{"formula": "reaction Al(N(CH3)2)(Cp)* → Al(Cp)* + N(CH3)2* on Al/Cu-terminated η2-CuAl(001) (axes b < c < a)", "xc": "harmonic transition-state theory on optB88-vdW//rev-vdW-DF2", "remark": "the same calculation in rev-vdW-DF2 missed its lab check on barriers; no saddle was found on the path", "log10(kf/s⁻¹) at 200 °C": 6.0, "log10(kf/s⁻¹) at 300 °C": 7.6, "log10(kf/s⁻¹) at 400 °C": 8.7, "log10 of the reverse rate constant in s⁻¹ at 300 °C, per site at unit coverages": 11.8}
{"formula": "the reaction CuI* + H* → Cu* + HI* on Al/Cu-terminated θ-CuAl2(101)", "xc": "harmonic transition-state theory on r2SCAN+rVV10//rev-vdW-DF2", "remark": "the same calculation in rev-vdW-DF2 missed its lab check on barriers; only an estimate, as no saddle converged", "200 °C forward rate constant per site at unit coverages, log10(k/s⁻¹)": -7.8, "300 °C forward rate constant per site at unit coverages, log10(k/s⁻¹)": -4.2, "400 °C forward rate constant per site at unit coverages, log10(k/s⁻¹)": -1.7, "log10 of the reverse rate constant in s⁻¹ at 300 °C, per site at unit coverages": 11.8}
{"formula": "the reaction CoCp(CO)2* → CoCp(CO)* + CO* on Si-terminated CoSi2(111) precovered with 2.7 N(CH3)2 per nm²", "case": "1.49 nm² cell", "xc": "harmonic transition-state theory on RPBE//rev-vdW-DF2", "remark": "may be too fast, as any rise to the separated fragments isn't counted; the reactant is unbound in this method, so this means little", "log10(kf/s⁻¹) at 200 °C": 9.2, "log10(kf/s⁻¹) at 300 °C": 9.9, "log10(kf/s⁻¹) at 400 °C": 10.4}
{"formula": "reaction Ni(dmap)2* → Ni(CH3N(CH3)CHCH(CH3)O)(dmap)* + H* on Ni/Si-terminated NiSi(111) precovered with 1.3 dmap per nm²", "case": "1.54 nm² cell, dmap: 1-dimethylamino-2-propoxide", "xc": "harmonic transition-state theory on optB88-vdW//rev-vdW-DF2", "remark": "the same calculation in rev-vdW-DF2 missed its lab check on clean surfaces' barriers; may be too fast, as any rise to the separated fragments isn't counted; further bonds break past the saddle", "log10(kf/s⁻¹) at 200 °C": -3.4, "log10(kf/s⁻¹) at 300 °C": -0.4, "log10(kf/s⁻¹) at 400 °C": 1.7, "base-10 logarithm of the reaction probability per incident gas molecule at 300 °C, if not blocked by the layer": 0.0}
{"formula": "*IrF6 → *IrF5 + *F on C2H5*-precovered Ir(111), 4.8 C2H5* nm⁻²", "case": "surface cell area 1.03 nm²", "xc": "harmonic transition-state theory on RPBE//rev-vdW-DF2", "remark": "may be too fast, as any rise to the separated fragments isn't counted", "log10(kf/s⁻¹) at 200 °C": 2.8, "log10(kf/s⁻¹) at 300 °C": 4.4, "log10(kf/s⁻¹) at 400 °C": 5.6, "base-10 logarithm of the reaction probability per incident gas molecule at 300 °C, if not blocked by the layer": -11.9}
{"formula": "the reaction CHCCHC* → CHCCH* + C* on Rh(100)", "xc": "harmonic transition-state theory on rev-vdW-DF2", "remark": "this method missed its lab check on barriers", "log10(kf/s⁻¹) at 200 °C": 4.8, "log10(kf/s⁻¹) at 300 °C": 6.3, "log10(kf/s⁻¹) at 400 °C": 7.3, "log10 of the reverse rate constant in s⁻¹ at 300 °C, per site at unit coverages": 2.6}
{"formula": "loss of one Cl atom from adsorbed AlCl3 to the Ni(111) surface, leaving AlCl2* and Cl*", "xc": "harmonic transition-state theory on r2SCAN+rVV10//rev-vdW-DF2", "remark": "the same calculation in rev-vdW-DF2 missed its lab check on barriers; it probably has a faster way to split; DFT didn't follow the whole path", "log10(kf/s⁻¹) at 200 °C": 12.2, "log10(kf/s⁻¹) at 300 °C": 12.2, "log10(kf/s⁻¹) at 400 °C": 12.2, "log10 of the reverse rate constant in s⁻¹ at 300 °C, per site at unit coverages": 10.3, "log10 of the reactive sticking coefficient at 300 °C": 0.0}
{"formula": "breakup of surface-bound HCOOH into adsorbed HCO and OH fragments on the (0001) face of ruthenium already carrying 5.9 CO per square nanometer", "case": "surface cell area 1.02 nm²", "xc": "harmonic transition-state theory on optB88-vdW//rev-vdW-DF2", "remark": "the same calculation in rev-vdW-DF2 missed its lab check on clean surfaces' barriers", "log10(kf/s⁻¹) at 200 °C": 8.6, "log10(kf/s⁻¹) at 300 °C": 9.3, "log10(kf/s⁻¹) at 400 °C": 9.8}
{"formula": "reaction Al(C2H5)3* → Al(C2H5)2* + C2H5* on Al-terminated γ-TiAl(110) precovered with 3.7 N(CH3)2 per nm²", "case": "surface cell area 1.37 nm²", "xc": "harmonic transition-state theory on optB88-vdW//rev-vdW-DF2", "remark": "the same calculation in rev-vdW-DF2 missed its lab check on clean surfaces' barriers; it may split as it lands; the barrier may be far too high, as the path may not begin at the reactant's lowest pose; the layer rearranges into a higher form than its reference, and a lower one may exist; getting through the layer probably has a higher barrier; may be too fast, as any rise to the separated fragments isn't counted", "log10(kf/s⁻¹) at 200 °C": 2.4, "log10(kf/s⁻¹) at 300 °C": 3.9, "log10(kf/s⁻¹) at 400 °C": 4.9}
{"formula": "reaction Hf(N(CH3)2)2Cp(NH)* + H* → Hf(N(CH3)2)Cp(NH)* + HN(CH3)2* on Hf/N-terminated HfN(100)", "xc": "harmonic transition-state theory on optB88-vdW//rev-vdW-DF2", "remark": "the same calculation in rev-vdW-DF2 missed its lab check on barriers; the barrier may be far too high, as the path may not begin at the reactant's lowest pose", "200 °C forward rate constant per site at unit coverages, log10(k/s⁻¹)": -8.8, "300 °C forward rate constant per site at unit coverages, log10(k/s⁻¹)": -4.9, "400 °C forward rate constant per site at unit coverages, log10(k/s⁻¹)": -2.2, "log10 of the reverse rate constant in s⁻¹ at 300 °C, per site at unit coverages": -1.5}
{"formula": "the reaction H2O* + F* → HF* + OH* on Pt(111)", "xc": "harmonic transition-state theory on RPBE//rev-vdW-DF2", "remark": "a lower minimum lies just before the saddle; the saddle is mainly another motion than the bond's breaking", "200 °C forward rate constant per site at unit coverages, log10(k/s⁻¹)": 11.4, "300 °C forward rate constant per site at unit coverages, log10(k/s⁻¹)": 11.3, "400 °C forward rate constant per site at unit coverages, log10(k/s⁻¹)": 11.2}
{"formula": "reaction Co(acac)2* → Co(CH3C(O)CHC(CH2)O)(acac)* + H* on Co/Si-terminated CoSi(100) precovered with 1.9 acac per nm²", "case": "1.56 nm² cell, acac: acetylacetonate", "xc": "harmonic transition-state theory on r2SCAN+rVV10//rev-vdW-DF2", "remark": "the same calculation in rev-vdW-DF2 missed its lab check on clean surfaces' barriers; the energy of spin polarization is rev-vdW-DF2's; the slab's lower magnetic state isn't used; may be too fast, as any rise to the separated fragments isn't counted; may be off by tenths of an eV, from the treatment of spin; may be bound too weakly, as this method favours another spin", "log10(kf/s⁻¹) at 200 °C": 2.8, "log10(kf/s⁻¹) at 300 °C": 4.3, "log10(kf/s⁻¹) at 400 °C": 5.4}
{"formula": "splitting of surface-bound SiH3Cl into adsorbed SiH3 and one chlorine adatom on the silicon-terminated (110) face of Mo3Si precovered with 7.4 bromine atoms per square nanometer", "case": "surface cell area 1.35 nm²", "xc": "harmonic transition-state theory on r2SCAN+rVV10//rev-vdW-DF2", "remark": "the same calculation in rev-vdW-DF2 missed its lab check on clean surfaces' barriers; the layer rearranges into a higher form than its reference, and a lower one may exist", "log10(kf/s⁻¹) at 200 °C": -2.9, "log10(kf/s⁻¹) at 300 °C": -0.6, "log10(kf/s⁻¹) at 400 °C": 1.0, "base-10 logarithm of the reaction probability per incident gas molecule at 300 °C, if not blocked by the layer": -13.3}
{"formula": "reaction Al(MeCp)Cl* → Al(MeCp)* + Cl* on Al-terminated D023-ZrAl3(110)", "xc": "harmonic transition-state theory on r2SCAN+rVV10//rev-vdW-DF2", "remark": "the same calculation in rev-vdW-DF2 missed its lab check on barriers", "log10(kf/s⁻¹) at 200 °C": 11.3, "log10(kf/s⁻¹) at 300 °C": 11.6, "log10(kf/s⁻¹) at 400 °C": 11.8, "log10 of the reverse rate constant in s⁻¹ at 300 °C, per site at unit coverages": 10.6}
{"formula": "AlClI2* → AlClI* + I* on the Al-terminated Ni2Al3(10-11) surface", "xc": "harmonic transition-state theory on RPBE//rev-vdW-DF2", "log10(kf/s⁻¹) at 200 °C": 10.2, "log10(kf/s⁻¹) at 300 °C": 10.7, "log10(kf/s⁻¹) at 400 °C": 11.0, "log10 of the reverse rate constant in s⁻¹ at 300 °C, per site at unit coverages": 8.5, "log10 of the reactive sticking coefficient at 300 °C": 0.0}
{"formula": "the reaction RhCl(CO)2* → RhCl(CO)* + CO* on Al/Rh-terminated RhAl(110) precovered with 3.0 CH3CH(CH2)CH3 per nm²", "case": "1.01 nm² cell", "xc": "harmonic transition-state theory on rev-vdW-DF2", "remark": "this method missed its lab check on clean surfaces' barriers; may be too fast, as any rise to the separated fragments isn't counted", "log10(kf/s⁻¹) at 200 °C": 9.6, "log10(kf/s⁻¹) at 300 °C": 10.3, "log10(kf/s⁻¹) at 400 °C": 10.8, "base-10 logarithm of the reaction probability per incident gas molecule at 300 °C, if not blocked by the layer": 0.0}
{"formula": "the reaction RhCl(CO)2* → Rh(CO)2* + Cl* on Si-terminated MnP-type RhSi(011) (axes b < a < c) precovered with 12.6 Si per nm²", "case": "1.58 nm² cell", "xc": "harmonic transition-state theory on rev-vdW-DF2", "remark": "this method missed its lab check on clean surfaces' barriers; the surface itself rearranges; an adsorbed state may be short-lived; it may split as it lands; the saddle has no imaginary mode on a rigid slab; the search may have missed a lower arrangement of the layer; the saddle is mainly another motion than the bond's breaking; may be too fast, as any rise to the separated fragments isn't counted", "log10(kf/s⁻¹) at 200 °C": 10.8, "log10(kf/s⁻¹) at 300 °C": 11.1, "log10(kf/s⁻¹) at 400 °C": 11.3}
{"formula": "splitting of surface-bound Si2H6 into adsorbed SiH3SiH2 and one hydrogen adatom on the silicon-terminated (10-12) face of NbSi2 precovered with 6.5 bromine atoms per square nanometer", "case": "surface cell area 1.53 nm²", "xc": "harmonic transition-state theory on rev-vdW-DF2", "remark": "this method missed its lab check on clean surfaces' barriers; the surface itself rearranges; an adsorbed state may be short-lived; the saddle has no imaginary mode on a rigid slab; DFT didn't follow the whole path", "log10(kf/s⁻¹) at 200 °C": 5.1, "log10(kf/s⁻¹) at 300 °C": 6.0, "log10(kf/s⁻¹) at 400 °C": 6.6}
{"formula": "the reaction SiCH3* + H* → CH4* + Si* on Si/Ti-terminated C54-TiSi2(131) (axes a < b < c)", "xc": "harmonic transition-state theory on r2SCAN+rVV10//rev-vdW-DF2", "remark": "the same calculation in rev-vdW-DF2 missed its lab check on barriers", "200 °C forward rate constant per site at unit coverages, log10(k/s⁻¹)": -10.7, "300 °C forward rate constant per site at unit coverages, log10(k/s⁻¹)": -6.5, "400 °C forward rate constant per site at unit coverages, log10(k/s⁻¹)": -3.5, "log10 of the reverse rate constant in s⁻¹ at 300 °C, per site at unit coverages": -8.2}
{"formula": "reaction of adsorbed NiCl2 with adsorbed H to form adsorbed NiCl and adsorbed HCl on the Al-terminated (100) facet of NiAl", "xc": "harmonic transition-state theory on RPBE//rev-vdW-DF2", "remark": "freeing the products takes more than this barrier; only an estimate, as no saddle converged; a reactant or product has no intact minimum", "200 °C forward rate constant per site at unit coverages, log10(k/s⁻¹)": -6.4, "300 °C forward rate constant per site at unit coverages, log10(k/s⁻¹)": -2.9, "400 °C forward rate constant per site at unit coverages, log10(k/s⁻¹)": -0.4}
{"formula": "the reaction HCl* → Cl* + H* on Al-terminated Al3Ta(110) precovered with 8.6 Cl per nm²", "case": "1.4 nm² cell", "xc": "harmonic transition-state theory on r2SCAN+rVV10//rev-vdW-DF2", "remark": "the same calculation in rev-vdW-DF2 missed its lab check on clean surfaces' barriers; the surface itself rearranges; the layer has a lower arrangement that the search missed; may include a further rebuilding of the surface", "log10(kf/s⁻¹) at 200 °C": 4.6, "log10(kf/s⁻¹) at 300 °C": 5.9, "log10(kf/s⁻¹) at 400 °C": 6.7}
{"formula": "*HCOOH → *CHOH + *O on (CH3)3CN*-precovered Mo(110), 2.9 (CH3)3CN* nm⁻²", "case": "surface cell area 1.75 nm²", "xc": "harmonic transition-state theory on rev-vdW-DF2", "remark": "this method missed its lab check on clean surfaces' barriers", "log10(kf/s⁻¹) at 200 °C": 9.4, "log10(kf/s⁻¹) at 300 °C": 10.1, "log10(kf/s⁻¹) at 400 °C": 10.5, "log10 of the reverse rate constant in s⁻¹ at 300 °C, per site at unit coverages": -3.5}
{"formula": "bond-breaking step that turns adsorbed SiICH3 into adsorbed SiCH3 plus iodine adatom on Si/Ti-terminated Ti5Si3(0001)", "xc": "harmonic transition-state theory on r2SCAN+rVV10//rev-vdW-DF2", "remark": "the same calculation in rev-vdW-DF2 missed its lab check on barriers; run without spin, with rev-vdW-DF2's change with spin added; the program warned about an electronic state; the saddle is mainly another motion than the bond's breaking", "log10(kf/s⁻¹) at 200 °C": 4.6, "log10(kf/s⁻¹) at 300 °C": 6.0, "log10(kf/s⁻¹) at 400 °C": 7.0, "log10 of the reverse rate constant in s⁻¹ at 300 °C, per site at unit coverages": -4.2}
{"formula": "reaction H2* → 2 H* on Ni-terminated δ-Ni2Si(100) (axes b < a < c) precovered with 5.7 Cl per nm²", "case": "surface cell area 1.05 nm²", "xc": "harmonic transition-state theory on r2SCAN+rVV10//rev-vdW-DF2", "remark": "the same calculation in rev-vdW-DF2 missed its lab check on clean surfaces' barriers; the barrier may be too high, as the path starts above the reactants' lowest state", "log10(kf/s⁻¹) at 200 °C": 9.0, "log10(kf/s⁻¹) at 300 °C": 9.7, "log10(kf/s⁻¹) at 400 °C": 10.1, "log10 of the reverse rate constant in s⁻¹ at 300 °C, per site at unit coverages": 9.3, "base-10 logarithm of the reaction probability per incident gas molecule at 300 °C, if not blocked by the layer": 0.0}
{"formula": "Ti(CH3)Cl3* → Ti(CH2)Cl3* + H* over Al-terminated Al3Ti(110) in the presence of 7.1 CH3 per nm²", "case": "surface cell area 1.4 nm²", "xc": "harmonic transition-state theory on r2SCAN+rVV10//rev-vdW-DF2", "remark": "the same calculation in rev-vdW-DF2 missed its lab check on clean surfaces' barriers; an adsorbed state may be short-lived; the layer has a lower arrangement that the search missed; the layer rearranges into a higher form than its reference, and a lower one may exist; the search may have missed a lower arrangement of the layer; the layer is metastable; a lower path may have been missed; may be too fast, as any rise to the separated fragments isn't counted", "log10(kf/s⁻¹) at 200 °C": -7.3, "log10(kf/s⁻¹) at 300 °C": -4.0, "log10(kf/s⁻¹) at 400 °C": -1.6}
{"formula": "reaction Ru(Me-amd)(CO)* → Ru(CO)* + Me-amd* on Al/Ru-terminated RuAl(110)", "case": "Me-amd: N,N'-dimethylacetamidinate", "xc": "harmonic transition-state theory on rev-vdW-DF2", "remark": "this method missed its lab check on barriers", "log10(kf/s⁻¹) at 200 °C": 5.7, "log10(kf/s⁻¹) at 300 °C": 7.0, "log10(kf/s⁻¹) at 400 °C": 7.9, "log10 of the reverse rate constant in s⁻¹ at 300 °C, per site at unit coverages": 10.8}
{"formula": "MoOI4* → MoOI3* + I* on the Si-terminated Mo5Si3(110) surface", "xc": "harmonic transition-state theory on r2SCAN+rVV10//rev-vdW-DF2", "remark": "the same calculation in rev-vdW-DF2 missed its lab check on barriers", "log10(kf/s⁻¹) at 200 °C": 11.9, "log10(kf/s⁻¹) at 300 °C": 12.1, "log10(kf/s⁻¹) at 400 °C": 12.1, "log10 of the reverse rate constant in s⁻¹ at 300 °C, per site at unit coverages": 0.3, "log10 of the reactive sticking coefficient at 300 °C": 0.0}
{"formula": "reaction TaCp(NH)* → Ta(NH)* + (Cp)* on N-terminated ε-TaN(10-11)", "xc": "harmonic transition-state theory on optB88-vdW//rev-vdW-DF2", "remark": "the same calculation in rev-vdW-DF2 missed its lab check on barriers; the saddle has no imaginary mode on a rigid slab; a much lower path may exist", "log10(kf/s⁻¹) at 200 °C": -15.0, "log10(kf/s⁻¹) at 300 °C": -10.2, "log10(kf/s⁻¹) at 400 °C": -6.9, "log10 of the reverse rate constant in s⁻¹ at 300 °C, per site at unit coverages": -3.1}
{"formula": "the reaction SiH2I2* → SiHI2* + H* on Si-terminated TaSi2(10-12) precovered with 11.8 Si per nm²", "case": "1.53 nm² cell", "xc": "harmonic transition-state theory on optB88-vdW//rev-vdW-DF2", "remark": "the same calculation in rev-vdW-DF2 missed its lab check on clean surfaces' barriers", "log10(kf/s⁻¹) at 200 °C": 7.5, "log10(kf/s⁻¹) at 300 °C": 8.3, "log10(kf/s⁻¹) at 400 °C": 8.9, "log10 of the reverse rate constant in s⁻¹ at 300 °C, per site at unit coverages": -1.0, "log10 of the reactive sticking coefficient at 300 °C": -1.8}